## methyl-terminated amorphous SiO2 with residual OH (2.8 Si-CH3 and 1.4 OH per nm²), a model of SiOCH, CF3C2H4SH adsorbed, 1.45 nm² cell
transition-state theory on ωB97M-V//r2SCAN+rVV10 results
remark: not checked against measurements; one patch of a glass that a learned potential made; the slab may have a lower form
activation energy of non-dissociative desorption at 250 °C (Arrhenius): 0.63 eV
base-10 logarithm of the rate constant for desorption of the intact molecule in s⁻¹ at 150 °C: 9.8
base-10 logarithm of the rate constant for desorption of the intact molecule in s⁻¹ at 250 °C: 11.3
base-10 logarithm of the rate constant for desorption of the intact molecule in s⁻¹ at 350 °C: 12.2
base-10 logarithm of the rate constant for desorption of the intact molecule in s⁻¹ at 450 °C: 12.9